PET-MAD-S 1.6 (machine-learned potential) predicts that Zn2HgCdSe3Te (P1) has an energy of formation of -0.63 eV per atom. HSE06 predicts that Pd2CaPSb (I4mm) (remark: doubtful: it includes the strain energy of another functional's geometry) has an energy of formation of -0.86 eV per atom. PBEsol gives TaPtGa (F-43m) an energy of formation of -0.58 eV per atom. r²SCAN+rVV10+SOC predicts that Ir2MoTi3 (Cmmm) has an energy of formation of -0.81 eV per atom. PBEsol predicts that ZnNaLi2F6 (I4/m) has an energy of formation of -2.25 eV per atom. RPA@r²SCAN predicts that CuYAs (P-6m2) has an energy of formation of -1.00 eV per atom. r²SCAN+SOC gives NbHfC (Pmn2_1) an energy of formation of -0.67 eV per atom. HSE06 gives InNaBa2 (Fm-3m) an energy of formation of -0.26 eV per atom. LDA gives MoTa2ZrB4 (Pmm2) (remark: doubtful: it includes the strain energy of another functional's geometry) an energy of formation of -0.76 eV per atom. HSE06 gives Ru3Ta5 (P4/mmm) (remark: doubtful: it includes the strain energy of another functional's geometry) an energy of formation of -0.41 eV per atom. OFR2 predicts that RuY2Si (P4/mmm) has an energy of formation of -0.45 eV per atom. PBEsol predicts that Ta2TiGe6 (C222) has an energy of formation of -0.40 eV per atom. r²SCAN gives Sn2VTiO8 (Immm) an energy of formation of -2.39 eV per atom. r²SCAN+SOC gives AuPd3Ca2 (R-3m) an energy of formation of -0.76 eV per atom. Experiment gives ZrSi (FeB type, Pnma) a formation enthalpy of -37 kcal/mol (298 K). PBEsol predicts that β-zirconium monosilicide (Cmcm) has an energy of formation of -1.03 eV per atom. PBEsol gives In2ScLa5N2 (I4/mmm) an energy of formation of -0.94 eV per atom. PBEsol gives ScRbGeBr5Cl (P1) an energy of formation of -1.55 eV per atom. WC gives PtIrNiV (Pmmm) (remark: doubtful: it includes the strain energy of another functional's geometry) an energy of formation of -0.37 eV per atom. rVV10 predicts that MoSSe (Cm) has an energy of formation of -0.78 eV per atom. SCAN+rVV10 predicts that Pd2Pt2Te6SeS (Cm) has an energy of formation of -0.44 eV per atom. PBEsol predicts that Ga4In2N3Sb3 (P3m1) has an energy of formation of 0.13 eV per atom. HSE06 gives Pd3LiNaO4 (Imm2) an energy of formation of -0.96 eV per atom. r²SCAN predicts that CaAuZn3 (I4mm) has an energy of formation of -0.41 eV per atom. TM gives V2PdAgS4 (P-3m1) (remark: doubtful: it includes the strain energy of another functional's geometry) an energy of formation of -0.75 eV per atom.